Calculated properties

[DFT (PBE)] CaIn2Si2 (P2), As substituting for Si (5-fold site), 1 in 12 (remark: doubtful: it includes the strain energy of another functional's geometry): substitutional energy = -0.9 eV
[PBE+D3(BJ)] ZrNCl (R-3m), Br dopant on a Cl site, 1 in 8: substitutional energy = 0.3 eV
[DFT-LDA] Ga4Al2As5Sb (Pm), Ge substituting for Sb, 1 in 4 (remark: doubtful: it includes the strain energy of another functional's geometry): substitutional energy = 0.6 eV
[MACE-MPA-0 (machine-learned potential)] Ru2GeSi (P21), Mn dopant on a Ru site (next to 3 Ge, 6 Ru and 4 Si), 1 in 16: substitutional energy = 0.1 eV
[DFT (PBE)] beta-Si3N4 (P63/m), S dopant on a N site (site 1 of 2), 1 in 16 (remark: doubtful): substitutional energy = 5.4 eV
[DFT (PBE)] GeSiO4 (Cmmm), F substituting for O (next to 2 Ge and 1 Si), 1 in 16: substitutional energy = 2.0 eV
[RPBE] Ga4Sb3Bi (P-4m2), P dopant on a Sb site (site 2 of 2), 1 in 12 (remark: doubtful: it includes the strain energy of another functional's geometry): substitutional energy = 0.0 eV
[r2SCAN meta-GGA] HgZn2S3 (P3m1), P substituting for S (site 5 of 6), 1 in 18: substitutional energy = 1.6 eV
[MACE-MPA-0+D3(BJ) (machine-learned potential)] defect chalcopyrite CdGa2Se4 (I-4), Al dopant on a Cd site, 1 in 5: substitutional energy = -0.6 eV
[r2SCAN+rVV10] InGaAl4N6 (Cm), C dopant on a N site (site 1 of 6), 1 in 24: substitutional energy = 4.8 eV
[DFT-LDA] HgZnSeTe (P3m1), Sb dopant on a Te site, 1 in 9 (remark: doubtful: it includes the strain energy of another functional's geometry): substitutional energy = 0.8 eV
[r2SCAN+SOC] ZnS (Cm), Cl dopant on a S site (site 4 of 5), 1 in 15 (remark: doubtful: it includes the strain energy of another functional's geometry): substitutional energy = 2.1 eV
[PET-OMAD-S (machine-learned potential)] MgZn2S3 (P3m1), Sn dopant on a Zn site (site 1 of 2), under +1% of biaxial strain in the (0001) plane ({111} on the underlying cubic axes), 1 in 8: substitutional energy = 2.0 eV
[rev-vdW-DF2] NbWS3Se (P3m1), Ta dopant on a W site, 1 in 4 (remark: doubtful: it includes the strain energy of another functional's geometry): substitutional energy = -0.8 eV
[MS2] Mo2S3Se (P-1), Fe dopant on a Mo site (next to 4 S and 2 Se), 1 in 8 (remark: doubtful: it includes the strain energy of another functional's geometry): substitutional energy = 2.8 eV
[SevenNet-0 (machine-learned potential)] Li4Au2GaPb (R3m), Sn dopant on a Pb site, 1 in 4: substitutional energy = -0.5 eV